Simulation summary

The (10-10) surface plane of AsGe2Pd6 (space group #189) (17.8 Å thin film) was studied in rMS-RPBEl (remark: doubtful: it includes the strain energy of another functional's geometry), where its E_surf equals 1.30 J/m2.
An O atom occupying a N lattice site in Co2FeNRh (space group #10) (site fraction 1/6) was studied in r2SCAN, where its electronic density of states near the Fermi level (within about 0.4 eV) equals 0.654 states/eV per atom, its DOS spin polarization near E_F equals -72.00 %, its total spin moment m_s of the cell equals 44.52 μB and its maximum spin magnetic moment on a single atom equals 3.102 μB.
Within r2SCAN, CuRh4Zn3 (space group #139) is found to have an electronic density of states near the Fermi level (within about 0.4 eV) of 1.016 states/eV per atom.
CrInPt6 (space group #123) was studied in PBEsol, where its cell length a equals 3.923 Å and its cell parameter along the c axis equals 7.881 Å.
Within BLYP+D3, an Au atom occupying a Hg lattice site in ordered Mg0.5Cd0.25Hg0.25Se (space group #121) (site fraction 1/4) (remark: doubtful: it includes the strain energy of another functional's geometry) is found to have a substitution energy of 1.52 eV.
Within PBEsol, a neutral Pt-on-Mg antisite (4-fold site) in Mg6RhPt (space group C2/m) (32-atom cell, from the pure elements) is found to have a formation energy of -0.41 eV.
The (100) surface plane of CaFe2PSi (space group #107) (3.9 Å thin film) was studied in PBEsol, where its magnetic moment equals 0.58 Bohr magnetons per atom.
Within r2SCAN+D3(BJ)-ATM, Ag6InSb (space group #123) is found to have an electronic density of states near the Fermi level (within about 0.4 eV) of 0.255 states/eV per atom.
Within PBEsol, a Ga atom occupying a Si lattice site (site 2 of 3) in CGe6Si7 (space group #146) (site fraction 1/14) is found to have a theoretical largest energy gap near the Fermi level of 0.402 eV and a theoretical electronic gap between occupied and empty levels of 0.000 eV.
Hf4MgZr5 (space group #123) was studied in MACE-MPA-0 (machine-learned potential), where its formation energy from the elements equals 0.03 eV per atom.
Neutral vanadium on the W site in VW (space group #227) (32 atoms per supercell) was studied in r2SCAN, where its mean outward relaxation of the nearest neighbours around the defect equals -0.016 Å and its maximum atomic displacement in the host lattice equals 0.019 Å.
Within HSE06, a neutral vacancy on the Ti sublattice (site 3 of 4) in Si6Ti9V (space group #149) (32-atom simulation cell, with respect to the elemental phases) (remark: doubtful: it includes the strain energy of another functional's geometry) is found to have a formation energy of 3.79 eV.
TaRuCo2 (space group I4/mmm) was studied in r2SCAN, where its formation energy from the elements equals -0.05 eV per atom.
Within r2SCAN+SOC, the (110) surface plane of AgAu3Sc2 (space group #99) (5.0 Å thin film) is found to have an E_vac − E_F of 4.03 eV.
NTiZr2 (space group #71) was studied in vdW-DF-C09, where its electronic density of states near the Fermi level (within about 0.2 eV) equals 0.789 states/eV per atom and its Fermi-surface average of v_F equals 2.849 10⁵ m/s.
Ge substituting for Al (site 4 of 4) in InGa3Al4N8 (space group P3m1) (1 in 12) was studied in HSE06, where its theoretical largest energy gap near the Fermi level equals 2.130 eV and its theoretical electronic gap between occupied and empty levels equals 0.000 eV.
Within HSE06, a Zr atom occupying a Ba lattice site in rhombohedral double perovskite Ba2BiO6Ta (site fraction 1/6) is found to have a mean distance between the dopant and its 3 nearest neighbours of 2.108 Å and a relative variation of the volume per atom of 1.507 %.
As substituting for Se (next to 3 Al) in a sheet of InAlSe3 (8.33% As) was studied in LDA (remark: doubtful: the moment doesn't fit the electron count, so bands are partly filled on this k-mesh), where its total spin moment m_s of the cell equals 0.778 μB and its maximum spin magnetic moment on a single atom equals 0.062 μB.
Within optB86b-vdW, a neutral vacancy on the Pt sublattice (site 2 of 3) in Pt3Se10SnZr (space group #156) (45 atoms per supercell) is found to have an electronic density of states near the Fermi level (within about 0.4 eV) of 0.326 states/eV per atom.
Within PBEsol, the (110) surface plane of Cs2F6NaTi (space group #225) (9.3 Å thin film) is found to have a VBM depth below vacuum of 2.12 eV.
Ag substituting for Ni in Ni2Cu4Al9 (space group P-3m1) (1 in 6) was studied in r2SCAN, where its cell length a equals 4.110 Å, its cell parameter along the c axis equals 14.77 Å, its mean distance between the dopant and its 11 nearest neighbours equals 2.650 Å and its relative variation of the volume per atom equals 1.611 %.
The (11-20) surface of MgHg3ZnTe5 (space group R3m) (6.8 Å film) was studied in HSE06, where its theoretical energy gap equals 1.82 eV.
Bi substituting for Mn in thortveitite-type Mn2P2O7 (space group C2/m) (1 in 8) was studied in optB86b-vdW (remark: not the ground state), where its total spin moment m_s of the cell equals 36 μB and its maximum spin magnetic moment on a single atom equals 4.521 μB.
Within HISS, the (110) surface plane of Hf4Rh5Sc (space group #123) (6.9 Å thin film) is found to have an E_vac − E_F of 4.19 eV.